{"compound": "amorphous Si₃N₄ with 4.3×10¹⁴ cm⁻² NH₂ and 4.3×10¹⁴ cm⁻² NH", "system": "reaction N-H* + HfCp(NMe2)3 → N-Hf(C5H5)(NMe2)2* + HNMe2 (HfCp(NMe2)3 = (cyclopentadienyl)tris(dimethylamido)hafnium) at a full inhibitor layer of trichloro(propyl)silane (bound by Si(nPr)Cl3 + H* → SiC3H7Cl2* + HCl; 2.6 per nm²), less one molecule per cell,, cell footprint 1.16 nm²", "method": "r²SCAN+rVV10", "remark": "not checked against measurements; its edge-sharing tetrahedra may be unusually reactive; one patch of a glass that a learned potential made; the slab has a lower form", "transition-state energy relative to the separated reactants [eV]": 0.97, "surface reaction barrier starting from the adsorbed state [eV]": 1.69, "change in transition-state energy due to the inhibitor (inhibited − uninhibited, most favorable site on each) [eV]": 1.45, "reaction energy with the products still adsorbed, referenced to the separated reactants [eV]": 0.95, "overall reaction energy, separated reactants to separated products [eV]": 0.49}
{"compound": "bare Cu(111) surface", "system": "reaction [C2H3O2]* + Hf(NMe2)4 → NMe2* + [C2H3O2]Hf(NMe2)3* (Hf(NMe2)4 = tetrakis(dimethylamido)hafnium) at a full inhibitor layer of acetic acid (bound by AcOH → C2H3O2* + ½ H2; 6.7 per nm²), cell footprint 1.48 nm²", "method": "rev-vdW-DF2//r²SCAN+rVV10", "remark": "not checked against measurements; a lower path may exist; from a constrained structure, not a true saddle", "transition-state energy relative to the separated reactants [eV]": 2.47, "surface reaction barrier starting from the adsorbed state [eV]": 2.93}
{"compound": "amorphous SiO2 with 4.1 OH per nm²", "system": "reaction O-H* + MoO2Cl2 → O-MoO2Cl* + HCl at a full inhibitor layer of acetic acid (bound by AcOH + OH* → C2H3O2* + H2O; 3.4 per nm²), 1.45 nm² cell", "method": "r²SCAN+rVV10", "remark": "not checked against measurements; one patch of a glass that a learned potential made; the slab has a lower form", "transition-state energy relative to the separated reactants [eV]": 0.55, "surface reaction barrier starting from the adsorbed state [eV]": 1.36, "reaction energy with the products still adsorbed, referenced to the separated reactants [eV]": -0.06, "overall reaction energy, separated reactants to separated products [eV]": 0.34}
{"compound": "bare W(110) surface", "system": "reaction [C2H6N]* + HfI4 → I* + [C2H6N]HfI3 at a full inhibitor layer of bis(dimethylamino)dimethylsilane (bound by SiMe2(NMe2)2 → SiC4H12N* + C2H6N*; 1.3 per nm²), cell footprint 1.48 nm²", "method": "rev-vdW-DF2//r²SCAN+rVV10", "remark": "not checked against measurements; an unconfirmed saddle", "transition-state energy relative to the separated reactants [eV]": 0.26, "surface reaction barrier starting from the adsorbed state [eV]": 0.76}
{"compound": "bare Ru(0001) surface", "system": "reaction Ta(NMe2)5 → C10H29N5Ta* + H* (by C-H scission; Ta(NMe2)5 = pentakis(dimethylamido)tantalum) at a full inhibitor layer of aniline (bound by aniline → C6H6N* + ½ H2; 1.9 per nm²), cell footprint 1.57 nm²", "method": "optB88-vdW//r²SCAN+rVV10", "remark": "not checked against measurements", "transition-state energy relative to the separated reactants [eV]": -0.37, "surface reaction barrier starting from the adsorbed state [eV]": 0.86, "change in transition-state energy due to the inhibitor (inhibited − uninhibited, most favorable site on each) [eV]": 0.94}
{"compound": "a-Al₂O₃ (7.2 OH/nm²)", "system": "reaction O-H* + Hf(NMe2)4 → O-Hf(NMe2)3* + HNMe2 (Hf(NMe2)4 = tetrakis(dimethylamido)hafnium) at a full inhibitor layer of acetic acid (bound by AcOH + OH* → C2H3O2* + H2O; 5.4 per nm²), cell footprint 1.11 nm²", "method": "ωB97M-V//r²SCAN+rVV10", "remark": "not checked against measurements; one patch of a glass that a learned potential made; the reference layer relaxed to a lower form; the slab has a lower form", "transition-state energy relative to the separated reactants [eV]": 1.06, "surface reaction barrier starting from the adsorbed state [eV]": 2.19}
{"compound": "amorphous HfO2 with 6.7 OH per nm²", "system": "reaction O-H* + HfCp2Me2 → O-Hf(C5H5)Me2* + CpH (HfCp2Me2 = bis(cyclopentadienyl)dimethylhafnium) at a full inhibitor layer of acetylacetone (enol) (bound by Hacac + OH* → C5H7O2* + H2O; 3.3 per nm²), less one molecule per cell,, 1.19 nm² cell", "method": "optB88-vdW//r²SCAN+rVV10", "remark": "not checked against measurements; from a constrained structure, not a true saddle; one patch of a glass that a learned potential made", "transition-state energy relative to the separated reactants [eV]": 3.24, "surface reaction barrier starting from the adsorbed state [eV]": 4.04, "change in transition-state energy due to the inhibitor (inhibited − uninhibited, most favorable site on each) [eV]": 3.33}
{"compound": "bare TiN(100)", "system": "reaction RuCp2 → C10H9Ru* + H* (by C-H scission, on the surface's metal atoms; RuCp2 = bis(cyclopentadienyl)ruthenium) at a full inhibitor layer of butylphosphonic acid (bound by BuPO3H2 → PC4H10O3* + ½ H2; 5.6 per nm²), 1.78 nm² cell", "method": "rev-vdW-DF2//r²SCAN+rVV10", "remark": "not checked against measurements; a surface atom is drawn up, over an unknown barrier; from a constrained structure, not a true saddle; its electronic state is in doubt", "transition-state energy relative to the separated reactants [eV]": 10.71, "surface reaction barrier starting from the adsorbed state [eV]": 11.10, "change in transition-state energy due to the inhibitor (inhibited − uninhibited, most favorable site on each) [eV]": 9.88}